compound, system, theory, remark, result
clean (110)-oriented AlSb surface, "neutral Zn atom on Al's site, 1.61 nm² surface cell", rev-vdW-DF2//r²SCAN+rVV10, r2SCAN+rVV10 missed its lab check, "segregation energy from the sixth atomic layer to the top atomic layer, negative if favourable -0.25 eV; segregation energy from the sixth atomic layer to the second atomic layer, negative if favourable 0.04 eV; segregation energy from the sixth atomic layer to the third atomic layer, negative if favourable 0.00 eV; ΔE(6→4), negative when favorable -0.01 eV"
adsorbate-free β-Si₃N₄(10-10), "C atom (in CH3Al; bonded to 3 H and Al) of reacted AlMe3 (split into CH3Al (on N) and 2 × CH3 (on Si)), coverage 0.76 × 10¹⁴ cm⁻²", r²SCAN ΔSCF on r²SCAN+rVV10 geometries, not checked against measurements; other products may be lower, shift in C 1s binding energy from that of C bonded to 3 H and Al in gaseous trimethylaluminum (TMA) 0.32 eV; initial-state contribution to the C 1s core-level shift relative to C bonded to 3 H and Al in gas-phase AlMe3 1.34 eV; final-state part of the C 1s binding-energy shift vs. C bonded to 3 H and Al in gas-phase TMA -1.02 eV
extra molybdenum atom in a low-density model of amorphous SiO₂, "defect charge +2, E_F at mid-gap, mean over cells (lowest-energy site in each)", PBEsol on r²SCAN geometries, not checked against measurements; the glass is a bond-switching model, solution energy with respect to elemental bulk Mo 6.17 eV; solution energy relative to a free Mo atom -0.95 eV
amorphous In-Ga-Zn-O (In:Ga:Zn = 1:3:6), "Zn atom (bonded to 4 O; 3.94 Å from the defect) at interstitial H (charge +1; as a hydroxyl; nearest metals Zn at 2.4 Å, Zn at 2.4 Å, Zn at 2.6 Å, Ga at 2.8 Å and Zn at 2.8 Å)", HSE06 on r²SCAN geometries, such values missed their lab check; a learned potential made the glass; includes a lasting rearrangement of the glass, zinc-67 quadrupolar coupling C_Q -20.2 MHz